DFT results

Compound	Case	Functional	Remark	Thermochemical threshold energy at 0 K [eV]
the gas-phase ion-pair formation e⁻ + PhCOOH → Ph⁺ + HOCO⁻ + e⁻	parent molecule: benzoic acid	r²SCAN-D4//ωB97X-D3(BJ)	not checked against measurements	11.32
gas-phase dissociative electron attachment e⁻ + HfCp(NH2)3 → Hf(NH2)3 + Cp⁻	-	B2GP-PLYP-D3(BJ)//ωB97X-D3(BJ)	not checked against measurements	2.66
gas-phase dissociative electron attachment e⁻ + InCl2(NHtBu) → InCl2⁻ + NHtBu	-	r²SCAN-D4//ωB97X-D3(BJ)	not checked against measurements	-0.73
the gas-phase dissociative ionization e⁻ + HfF(NMe2)2 → Hf(NMe2)2 + F⁺ + 2 e⁻	-	r²SCAN-D4//ωB97X-D3(BJ)	not checked against measurements	24.65
gas-phase dissociative electron attachment e⁻ + AuMe(PF3) → Au(PF3) + CH3⁻	-	ωB97M-V//ωB97X-D3(BJ)	not checked against measurements	3.27
gas-phase dissociative ionization e⁻ + CH2=NH → CH2 + NH⁺ + 2 e⁻	parent molecule: methanimine	r²SCAN-D4//ωB97X-D3(BJ)	a ground state's spin is unsure	19.94
ionizing collision of an electron with a free GeCl4 molecule producing GeCl3 + Cl⁺ + 2e	-	PBE0-D3(BJ)//ωB97X-D3(BJ)	not checked against measurements	16.68
GaCl2(AsH3)⁻ + Cl dissociation channel of electron attachment to an isolated GaCl3(AsH3) molecule	-	CCSD(T)//ωB97X-D3(BJ)	not checked against measurements	1.45